Si, substitutional Au impurity, charge 0, spin 1/2, about C1 symmetry, nucleus: Si with 4 Si at 2.35 to 2.36 Å, 5.96 Å from the atom with the most spin; DFT-HSE06 (remark: not the lowest state that a search found; the ground state is unsure; the isotropic part lacks core polarization); smallest-magnitude principal value of the ²⁹Si hyperfine tensor -12.6 MHz; intermediate-magnitude principal value of the ²⁹Si hyperfine tensor -13.2 MHz; silicon-29 hyperfine interaction along the principal axis of strongest coupling -23.6 MHz
amorphous InGaZnO4 with 6.9 OH/nm², tricarbonyl(trimethylenemethane)ruthenium adsorbed on a full inhibitor layer of butanethiol (bound by BuSH + OH* → C4H9S* + H2O; 5.2 per nm²), less one molecule per cell,, 1.16 nm² cell; HSE06-D3(BJ)//r2SCAN+rVV10 (remark: not checked against measurements; one patch of a glass that a learned potential made; the slab has a lower form); molecular ΔE_ads (negative for binding) -0.49 eV
InP [F-43m], intrinsic stacking fault on (111), under 3% compressive strain along the plane's normal, counting the work against that constant stress; PBEsol on r2SCAN geometries; fault-induced potential step ΔV (electron potential energy), crossing towards the cation face 0.029 eV
clean iridium (111) surface, ordered monolayer of the thiol C18H38S (R-SH → RS* + ½ H2, R = octadecyl), 3.93 molecules per nm², 1 per cell; optB88-vdW on rev-vdW-DF2 geometries (remark: not checked against measurements; noisy by about 0.05 eV); work function of the unfunctionalized surface 5.77 eV
one Sn atom on free-standing monolayer h-BN with an isolated B vacancy, rim-substituted by 3 O atoms, where it lands; r2SCAN+rVV10; Bader charge of Sn 0.06 e; m_Hirshfeld(Sn) 1.69 μB; net magnetic moment (spin) 2 μB; shortest tin–oxygen distance 2.95 Å
the gas-phase dissociation CH3CHFCH3 → CH3CHF + CH3, parent molecule: 2-fluoropropane; B2GP-PLYP-D3(BJ)//ωB97X-D3(BJ) (remark: not checked against measurements); BDE at 0 K 3.78 eV
gold cluster containing 6 atoms on alpha-cristobalite SiO2(101), single silanol density 4.9 per nm², lowest form found, unreacted with the surface; HSE06+D3(BJ)//r2SCAN+rVV10 (remark: the same calculation in r2SCAN+rVV10 missed its lab check); binding energy per atom relative to isolated adatoms (positive = bound) 1.79 eV; Eb/n relative to isolated gas-phase atoms (positive = bound) 2.13 eV; splitting energy into 4-atom + 2-atom adsorbed clusters 1.86 eV
cubic NiAl [Pm-3m], defect pair formed by two off-centre C-on-Ni substitutionals, CsCl type structure, 108-site supercell, 3.18 Å apart, on lattice sites 2.86 Å apart, sharing 1 host neighbour, each C beside 1 Ni and 4 Al; DFT-r2SCAN; V_rel(pair) − ΣV_rel(isolated defects) -0.3 Å3; largest shift in position of any host atom 0.23 Å; Bader charge on C -2.47 e; closest C-Ni contact 1.96 Å; displacement of C from the ideal lattice site 1.13 Å
non-crystalline In–Ga–Zn oxide with [In]:[Ga]:[Zn] = 1:2:1, O atom (neighbours Ga at 1.82 Å (which has 4 O), Ga at 2.02 Å (4 O), In at 2.12 Å (5 O); 2.57 Å from the defect) at interstitial H (charge -1; as H on metal; nearest metals Ga at 1.6 Å, Ga at 2.4 Å, Ga at 2.7 Å, Ga at 2.8 Å and Zn at 3.4 Å); HSE06 on r2SCAN geometries (remark: such values missed their lab check; a learned potential made the glass; usually not the lowest form at this charge); ¹⁷O quadrupole coupling constant (C_Q) 4.40 MHz; quadrupolar asymmetry 0.37
Mo–Re pair (neutral atoms, isolated), lowest electronic state found, relative to the separate atoms; scalar-relativistic MP2 (remark: not checked against measurements; lacks spin-orbit coupling, which matters here); potential energy of interaction with the atoms 1.1 Å apart 128.3 eV; potential energy of interaction with the atoms 1.2 Å apart 74.08 eV; potential energy of interaction with the atoms 1.3 Å apart 40.62 eV; potential energy of interaction with the atoms 2 Å apart -3.526 eV
amorphous In-Zn-O with In:Zn = 1:2, O atom (neighbours Zn at 1.89 Å (which has 2 O), Zn at 2.00 Å (4 O), Zn at 2.00 Å (4 O), Zn at 2.02 Å (4 O); 3.13 Å from the defect) at an O vacancy (charge +1; the missing O was bonded to 1 In and 3 Zn; nearest metals Zn at 1.9 Å, Zn at 2.5 Å, In at 2.5 Å, Zn at 2.7 Å and Zn at 3.0 Å); DFT-r2SCAN (remark: not checked against measurements; a learned potential made the glass; this form is never the stable one in HSE06); isotropic ¹⁷O hyperfine constant a_iso -30.7 MHz; smallest-magnitude principal component of the oxygen-17 hyperfine interaction -20.8 MHz; ¹⁷O hyperfine tensor eigenvalue of second-largest magnitude -21.2 MHz; oxygen-17 principal hyperfine parameter A of largest magnitude -50.1 MHz
bare W(110) versus amorphous SiO2 with 4.1 OH per nm², initial uptake of bis(cyclopentadienyl)ruthenium with no inhibitor, precursor at 10 Pa; transition-state theory on r2SCAN+rVV10 (no better than guessing on published processes) (remark: this method missed its lab check on sticking probabilities; first steps on ideal surfaces, not a film's selectivity; one patch of a glass that a learned potential made; the slab has a lower form; this approach missed its lab check on selectivity; uptake on W(110) may be too high); decadic logarithm of the uptake rate ratio r(W(110))/r(SiO2) at 150 °C 18.2; decadic logarithm of the uptake rate ratio r(W(110))/r(SiO2) at 250 °C 14.6; decadic logarithm of the uptake rate ratio r(W(110))/r(SiO2) at 350 °C 12.2